Within HSE06, hydrogen at an interstitial site in HZO in Pc (total magnetic moment 1 μB for q = 0 and 0 μB for q = -1) (remark: one charge is never the lowest (negative U); a lower electronic state was found; such values missed their lab check) is found to have a Franck–Condon shift d$_{FC}$ in charge state 0, from the geometry of charge state -1 of 2.05 eV and a Franck–Condon shift d$_{FC}$ in charge state -1, from the geometry of charge state 0 of 3.20 eV.
Within RPBE//r²SCAN+rVV10, the reaction N-H* + ZrCl4 → N-ZrCl3* + HCl (first ligand exchange) on β-Si$_{3}$N$_{4}$(0001) substrate with reactive-site densities of 6.0 NH$_{2}$/nm² and 6.0 NH/nm² (A = 1.50 nm² per surface cell) (remark: r2SCAN+rVV10 missed its lab check on barriers; a higher saddle may lie on the way) is found to have a transition-state energy relative to the separated reactants of 1.11 eV and a reverse reaction barrier measured from an intermediate of 0.55 eV.
An inhibitor layer of chlorotrimethylsilane (bound by SiMe3Cl → SiC3H8Cl* + ½ H2) on clean Ru(0001) (A = 1.57 nm² per cell) was studied in r²SCAN+rVV10 (remark: this method missed its lab check on layers' densities and losses; a denser layer of further products may form; a molecule has in effect broken; another form might fill its gaps), where its saturation packing density, limited by available sites or by a loss of over 0.7 eV in energy gain relative to the first molecule equals 1.9 molecules per nm².
Within r2SCAN, substitutional N on the O site in amorphous In-Zn-O (In:Zn = 5:1) (on O site, pre-defect bond distances 2.07 Å to Zn and 2.16/2.19/2.33 Å to In) (remark: a learned potential made the glass; not checked against measurements, and a related check on crystals missed; the RPA puts such levels lower in energy; one site in one model; includes a lasting rearrangement of the glass) is found to have a trap depth E$_{c}$ − E$_{t}$ (+1/-1) of 0.19 eV.
Within transition-state theory on HSE06-D3(BJ)//r²SCAN+rVV10, the reaction [C4H9S]* + MoO2Cl2 → Cl* + [C4H9S]MoO2Cl at a full inhibitor layer of butanethiol (bound by BuSH + OH* → C4H9S* + H2O; 4.1 per nm²), less one molecule per cell, on amorphous WO$_{3}$ with 4.1 × 10¹⁴ OH/cm² (model of W native oxide) (at a gas pressure of 10 Pa, in a 1.46 nm² simulation cell) (remark: not checked against measurements; from a constrained structure, not a true saddle; in the adsorbed product the ligand only bridges to the surface; one patch of a glass that a learned potential made; other bonds change too; the separated products may be too high; with estimated vibrations) is found to have a log10 of the site-normalized net reaction rate in s⁻¹ at 250 °C, with competing channels neglected of 0.5, a log10 of the site-normalized net reaction rate in s⁻¹ at 400 °C, with competing channels neglected of 0.2 and a log10 of the site-normalized net reaction rate in s⁻¹ at 550 °C, with competing channels neglected of 0.0.
a w-Al$_{0.67}$Sc$_{0.33}$N(0001) capacitor (Al(111) electrodes, shorted, V = 0) (8 cation planes thick, ordered alloy with zigzag chains of the rarer cation, fcc Al strained to fit the film, abrupt single-domain model, with 2/3 N added for each outermost cation at its top interface, polarized toward the top interface) was studied in PBEsol on r²SCAN+rVV10 geometries (remark: not checked against measurements; an electrode reconstructed; an electrode reconstructed in the reference capacitor; includes any change in the interface's reconstruction), where its ΔE vs. the stoichiometric interface (ref. N$_{2}$, 0 K, uncorrected) equals -2.41 eV per N added.
Within RPBE ΔSCF on r²SCAN+rVV10 geometries, a surface Co atom (bonded to 7 Si, and to Si of the adsorbate; 0.4 Å below the adsorbate-free surface's top heavy atom) beside reacted SiHMe3 (split into C3H9Si (on Co) and H (on Co and Si)) on clean CoSi$_{2}$(111) surface with Si–Co–Si trilayer termination (adsorbed at a surface density of 0.91 × 10¹⁴ per cm²) (remark: its lab check passed, but had no case like this; other products may be lower) is found to have a Co 2p3/2 relative binding energy (substrate line set to zero) of -0.05 eV.
A Ti atom (bonded to 2 O at 1.87 to 2.19 Å and 4 N at 2.05 to 2.21 Å; bonded to the added O; in the electrode's outer plane) at O on N's site (in the electrode's outer plane) in a stack of TiN(001)/a-Al$_{2}$O$_{3}$/TiN(001) stack with 5.2 extra O atoms per nm² was studied in r²SCAN ΔSCF (remark: atoms' shifts narrowly missed their lab check; one small model of the interface; the stack has a lower, rebuilt form), where its Ti 2p3/2 BE (vs. E$_{F}$, calibrated to one measured line) equals 455.98 eV and its E$_{B}$(Ti 2p) − mean E$_{B}$(Ti 2p, defect-free electrode interior) equals 0.95 eV.
the splitting of the silicon–hydrogen bond of Si(SiH$_{3}$)$_{3}$–H (a cluster mimicking silicon) by the F⁻ anion in water (extra explicit H2O: 3, etchant: 1 mol/L, pathway: direct, no adduct) was studied in ωB97M-V/C-PCM//B3LYP-D4 (remark: this method missed its lab check), where its Gibbs energy of activation at 25 °C taken as the largest increase from the reactants or any preceding minimum equals 141.3 kJ mol⁻¹ and its log10 of the Eyring rate constant per bond (s⁻¹) at 25 °C and 1 M etchant equals -12.0.
The etch step (*Ge)2Ge(OH)2 + H2O(g) → (*Ge)Ge(OH)3 + *GeH (H2O breaking the Ge-Ge back bond; once the site has reacted with 1 H2O) on Si$_{0.5}$Ge$_{0.5}$(100)-(2×1) with its dimer atoms each bearing one H (surface area of 1.22 nm² per cell) was studied in ωB97M-V//r²SCAN+rVV10 (remark: r2SCAN+rVV10 missed its lab check on barriers; one random arrangement of the alloy), where its reaction barrier with respect to the adsorbed reactant equals 1.71 eV, its transition-state energy relative to the separated reactants equals 1.24 eV and its E$_{b}$,rev equals 1.12 eV.
a slab model of the cubic HfO$_{2}$ (111) surface (Fm-3m, free-standing, 8 cation layers) (clean slab with symmetry constraints) was studied in PBEsol on r²SCAN+rVV10 geometries (remark: not checked against measurements; keeps its phase only while its symmetry is held), where its γ$_{surf}$ (mean of both faces) equals 1.0 J/m², its relative energy ΔE referenced to monoclinic P21/c bulk equals 382.0 meV per cation and its absolute vacuum-level difference between the two surfaces equals 0.00 eV.
Within ωB97X-D3(BJ), the gas-phase formation of Rh(NH$_{2}$NH)F$_{5}$ and HF from RhF$_{6}$ and N$_{2}$H$_{4}$ by protonolysis (remark: a species has a lower, rearranged form; a species is a high-lying quartet, not what would really form) is found to have a Δ$_{r}$S(298 K, 1 bar) of 20.2 J/(mol K) and a zero-point energy difference (products minus reactants) of -12.1 kJ mol⁻¹.
Within B2GP-PLYP-D3(BJ)//ωB97X-D3(BJ), gaseous TiMe⁺ (triplet, cation of: methyltitanium) (remark: the singlet is spin-contaminated, so the true gap is probably about twice this) is found to have a ΔE$_{elec}$(singlet − triplet) of 0.49 eV.
A substitutional aluminum impurity at the zinc site in wurtzite zinc oxide in P6$_{3}$mc (defects of charge +1, no scattering by free electrons or holes, mean over crystal directions) was studied in PBEsol (partly with r²SCAN force constants) + T-matrix and Boltzmann transport (remark: the same calculation in r2SCAN missed its lab check on dopants that give free carriers; the defect's scattering is probably a little low), where its critical defect concentration for a 10% drop in κ$_{L}$ at room temperature equals 5.4e+19 cm^-3 and its critical defect concentration for a 50% drop in κ$_{L}$ at room temperature equals 7.3e+20 cm^-3.
Tungsten at an interstitial site in tetragonal lead titanate in P4mm (at the chemical-potential limit giving the lowest formation energy, Δμ(W) = -1.73 eV (elemental reference)) was studied in r²SCAN with HSE06 band edges (remark: a lower state may be missing; an unsure finite-size correction; the guest may have taken a host atom's site; not checked against measurements), where its E$_{form}$ at the VBM (q = +6) equals -5.72 eV, its E$_{form}$ at the VBM (q = +5) equals -3.99 eV and its midgap formation energy equals 3.45 eV.
Au at the coincidence interface of Cu(111) with bcc Ta(110) (one solute atom per 0.78 nm², matched at 14:10 surface cells, rotated by 10.2°, Ta strained by 3.1% and -2.7%) was studied in RPBE (remark: the same calculation in r2SCAN missed its lab check; an idealized interface, with no sites tried inside the Ta; the conductor would break within itself first), where its Δ(2γ_int) per solute atom in the Rice-Wang model, solute on the Cu fracture surface (negative = embrittling) equals -0.14 eV.
Within r2SCAN, an O atom (bonded to 2 In and 1 Ga; 3.84 Å from the defect) at interstitial H (charge +1; as a hydroxyl; nearest metals In at 2.5 Å, Zn at 2.6 Å, In at 2.8 Å, In at 2.8 Å and Zn at 2.8 Å) in amorphous In-Ga-Zn oxide (In:Ga:Zn = 3:1:1) (remark: not checked against measurements; a learned potential made the glass; includes a lasting rearrangement of the glass; without the cell's charged background, about 0.2 eV higher per unit of positive charge; with the core hole its sign may differ) is found to have an initial-state O 1s core-level binding energy shift relative to the O average in the defect-free film of -0.05 eV and an O 1s binding energy shift without final-state effects, relative to the same atom in the absence of the defect of 0.29 eV.
Within transition-state theory on ωB97M-V//r²SCAN+rVV10, the reaction O-H* + HfI4 → O-HfI3* + HI on amorphous TiO$_{2}$ with 4.1 OH/nm² (at a gas pressure of 10 Pa, in a 1.46 nm² simulation cell) (remark: not checked against measurements; one patch of a glass that a learned potential made) is found to have an activation energy from the local Arrhenius slope for gaseous product desorption at 250 °C of 0.46 eV and a log10 of the rate coefficient for desorption of the gaseous product in s⁻¹ at 250 °C of 10.8.
Within LAK on r²SCAN geometries, interstitial H (charge 0; as H on metal; nearest metals Zn at 1.8 Å, In at 2.0 Å, Zn at 2.8 Å, Zn at 2.9 Å and Zn at 3.0 Å) in In-Zn-O in the amorphous phase (In:Zn at. ratio 1:5) (remark: not checked against measurements; a learned potential made the glass; the structure isn't a minimum in HSE06; this form is never the stable one in HSE06) is found to have a second-moment width √M$_{2}$ of the full In, Ga and H ESR hyperfine envelope of 23.5 mT, an RMS field spread σ$_{B}$ of the whole In, Ga and H EPR hyperfine pattern about its center of gravity (largest single-nucleus contribution excluded) of 15.4 mT and a fractional spin participation ratio in a supercell of approximately 150 atoms of 0.050.
Within PBEsol, a 2-atom Ta cluster on TiN(111), with a full layer of O in the places of the next N (unreacted with the surface) (remark: the same calculation in r2SCAN+rVV10 missed its lab check; rests on an intact structure that is metastable against reacting with the surface; its magnetic state differs between methods; an idealized termination) is found to have an energy of the heaped or upright form less the flat-lying form of 1.29 eV.
atomic H adsorbed on Mo(110) precovered with 2.7 CH2CHCH2 per nm² (1.12 nm² cell) was studied in RPBE//rev-vdW-DF2 (remark: the same calculation in rev-vdW-DF2 missed its lab check on clean surfaces), where its ΔE$_{f}$ (vs. H$_{2}$(g)) equals -0.58 eV and its coverage-induced change in adsorption energy from the clean surface (positive if weaker) equals 0.00 eV.
A surface Rh atom (bonded to 9 Rh, and to Mo of the adsorbate; 0.1 Å above the adsorbate-free surface's top heavy atom; one of 3 alike) beside the adsorbed product of the step MoO2Cl* → MoO2* + Cl* (earlier: MoO2Cl2 dissociates at its bond to Cl) on bare Rh(111) (coverage 1.01 per nm²) was studied in r²SCAN ΔSCF on r²SCAN+rVV10 geometries (remark: its lab check passed, but had no case like this; the product may have lower forms), where its Rh 3d5/2 BE (vs. E$_{F}$, one-point calibration to experiment) equals 307.11 eV, its Rh 3d5/2 relative binding energy (substrate line set to zero) equals -0.11 eV, its initial-state Rh 3d5/2 chemical shift referenced to the substrate signal equals -0.34 eV and its Rh 3d5/2 final-state shift vs. the substrate line equals 0.23 eV.
Within r²SCAN-D4/SMD//B3LYP-D4, the aqueous cleavage of the Si-Si bond of Si(AsH2)(SiH3)(OH)-SiH3 (a cluster model of silicon with arsenic) by water (model with 3 extra explicit waters, reacting directly in pure water without forming an adduct) (remark: this method missed its lab check; in ωB97M-V/SMD it lies below a neighboring minimum, so is no barrier from that side) is found to have a Gibbs free energy of TS2 (3 H transfers) relative to the separated reactants at 25 °C of 77.9 kJ mol⁻¹.
Within HSE06 on r²SCAN+rVV10 geometries, Al$_{0.75}$Sc$_{0.25}$N, layered hexagonal, buckling suppressed by constraint, Lu dopant on 8.33% of cation sites (stress-free, Al$_{32}$Sc$_{12}$Lu$_{4}$N$_{48}$ SQS supercell, one configuration) (remark: not checked against measurements) is found to have a ΔE$_{v}$ relative to wurtzite (anion alignment) of 1.32 eV and a conduction-band offset relative to the wurtzite phase, aligned at the anions of -0.53 eV.